Simulation summary

Within PBEsol (partly with r2SCAN force constants) + T-matrix and Boltzmann transport, a Ti-on-In substitution in InP (N_defect = 1e20 cm^-3, charge state +1, free-carrier scattering omitted) (remark: the same calculation in r2SCAN missed its lab check on dopants that give free carriers; the defect's scattering is probably a little low) is found to have a lattice thermal conductivity at 200 K of 29.9 W/(m K), a lattice thermal conductivity at 400 K of 17.1 W/(m K) and a lattice thermal conductivity at 600 K of 11.8 W/(m K).

Within r2SCAN+rVV10//rev-vdW-DF2, IrSi(102) surface (Pnma) (outer planes as cut: Ir/Si/Si/Ir at depths of 0.0/0.1/0.4/0.5 Å, axes: 5.6 × 3.3 × 6.3 Å) (remark: not checked against measurements) is found to have a surface energy of 2.90 J/m².

the gas-phase dissociative ionization e⁻ + GeH2(SiH3) → GeH(SiH3) + H⁺ + 2 e⁻ was studied in r2SCAN-D4//ωB97X-D3(BJ) (remark: not checked against measurements), where its thermochemical threshold energy at 0 K equals 16.32 eV.

Within PBEsol at r2SCAN's lattice, the S–N complex (S_N–N_i) in GaN (charge 0, Cs symmetry, local vibrational mode: the 3rd highest of 4, an asymmetric Ga-S-Ga stretch, in a phonon gap) (remark: its lab check passed, but had no case like this) is found to have a harmonic wavenumber of 509 cm-1.

Within PBE0-D3(BJ)/SMD//B3LYP-D4, the aqueous-phase reaction in which the HO2⁻ anion oxidizes the Si-H bond of a SiH(SiH3)2-H cluster used to model silicon (1 further explicit water, etchant at 1 mol/L, multistep oxidation) (remark: this method missed its lab check; in ωB97M-V/SMD it lies below a neighboring minimum, so is no barrier from that side; with so few waters the separated reactants lie too high, so the etchant seems too reactive) is found to have a Gibbs energy of the first transition state relative to the separated reactants (Si-O forms, 25 °C) of 27.3 kJ/mol.

Within HISS, Au on Si's site next to Te on Si's site in diamond cubic Si (Fd-3m) (net spin 1 μB at charge 0 and 0 μB at charge -1) (remark: this method missed its lab check) is found to have a transition level above valence band (0/-1) of 1.12 eV and a transition level below conduction band (0/-1) of 0.30 eV.

Al3Ni2 (P-3m1) was studied in RPBE + defect scattering theory (remark: not checked against measurements), where its residual resistivity per at.% of excess Ni (dilute limit, with interstitial Ni as the compensating defect) equals 13.5 μΩ cm and its residual resistivity per at.% of excess Al (dilute limit, with Al on Ni's site as the compensating defect) equals 6.55 μΩ cm.

The initial uptake of bis(2,4-dimethylpentadienyl)ruthenium after the inhibitor aniline (100 Pa; a layer with a one-molecule gap in each cell wherever it stays) on pristine Ru(0001) against a methylated amorphous SiO2 model of SiOCH bearing 2.8 Si-CH3 and 1.4 OH groups per nm² (under 10 Pa of precursor) was studied in transition-state theory on optB88-vdW//r2SCAN+rVV10 (no better than guessing on published processes) (remark: r2SCAN+rVV10 missed its lab check on sticking probabilities; first steps on ideal surfaces, not a film's selectivity; one patch of a glass that a learned potential made; the slab may have a lower form; this approach missed its lab check on selectivity; uptake on Ru(0001) may be too high; uptake on SiOCH is rough), where its log10 of the uptake rate on Ru(0001) over that on SiOCH (150 °C) equals 7.7, its log10 of the uptake rate on Ru(0001) over that on SiOCH (250 °C) equals 7.0 and its log10 of the uptake rate on Ru(0001) over that on SiOCH (350 °C) equals 6.6.

Interstitial Fe in α-quartz SiO2 (charge +1, spin 3/2, about C2 symmetry, nucleus: O with 2 Si at 1.64 to 1.65 Å and 1 Fe at 2.11 Å, 2.11 Å from the atom with the most spin, mean of 2 alike) was studied in HSE, where its isotropic ¹⁷O hyperfine coupling a equals -6.74 MHz, its axial ¹⁷O hyperfine coupling b (A∥ = a + 2b) equals -1.12 MHz, its quadrupole coupling eQVzz/h of ¹⁷O equals -4.92 MHz, its field-gradient asymmetry η equals 0.69, its net spin on the atom (in its Voronoi cell) equals 0.024 electrons and its net s spin on the atom (in its PAW sphere) equals 0.002 electrons.

Within r2SCAN (VASP), Mg substituting for Al at the (111) coherent twin boundary in Al (Fm-3m) is found to have a relaxation volume (far from the fault) of 5.3 Å³.

Within r2SCAN on r2SCAN+rVV10 geometries, an isolated slab with 4 metal-atom layers built from bulk ferroelectric Pca21 HfO2 in the (111) orientation (bare slab, polar direction along c) (remark: not checked against measurements; includes the effect of the field from its faces' net charge) is found to have an excess energy per surface area (mean of both faces, relative to the crystal) of 1.465 J/m² and an energy relative to the bulk monoclinic (P21/c) phase of 575.1 meV per cation.

Within B2GP-PLYP-D3(BJ)//ωB97X-D3(BJ), gaseous ZnEt(tBu) (name: (tert-butyl)(ethyl)zinc) is found to have a vertical ionization energy of 8.09 eV.

ε-NiIn (P6/mmm) was studied in r2SCAN + Boltzmann transport (remark: this method missed its lab check), where its phonon-limited resistivity at 673 K (along a) equals 58.6 μΩ cm, its phonon-limited resistivity at 673 K (along c) equals 8.41 μΩ cm and its phonon-limited resistivity at 673 K (averaged over directions) equals 19.6 μΩ cm.

Within HSE, a silicon divacancy (V_Si–V_Si) in 4H-SiC (hk configuration on Si sites, total magnetic moment 6 μ_B for q = -2 and 5 μ_B for q = -3, metastable configuration for q = -2 and -3) (remark: the same atoms are lower as another defect; the pair isn't bound at some charges; such barriers missed their lab check, and real ones can be far lower) is found to have a Marcus capture barrier (electron capture at charge -2) of 0.02 eV.

solid Ru(C5H7O3)3 (C5H7O3 has SMILES COC(=O)C=C(C)[O-]) (molecular crystal, space group P-1, 2 formula units per primitive cell, hypothetical packing copied from the Al analogue) was studied in r2SCAN+rVV10//rev-vdW-DF2 (remark: the same calculation in rev-vdW-DF2 missed its lab check on differences between like compounds), where its static sublimation energy (no vibrations) equals 153.0 kJ/mol and its sublimation enthalpy at 298 K (estimated as the static energy minus 2RT) equals 148.1 kJ/mol.

An O atom (bonded to 2 Ga and 1 Zn; to 3 Ga and 1 Zn without the defect; 3.50 Å from the defect) at interstitial H (charge -1; as a hydroxyl; nearest metals Ga at 2.4 Å, Zn at 2.7 Å, Ga at 2.9 Å, In at 3.1 Å and In at 3.2 Å) in amorphous indium gallium zinc oxide with an atomic ratio of In:Ga:Zn = 1:3:2 was studied in r²SCAN (remark: such values missed their lab check; a learned potential made the glass; metals trap two of the electrons, and in HSE06 such forms are almost never as stable as charge +1; includes a lasting rearrangement of the glass), where its quadrupole coupling C_Q of ¹⁷O equals 3.53 MHz and its field-gradient asymmetry η equals 0.81.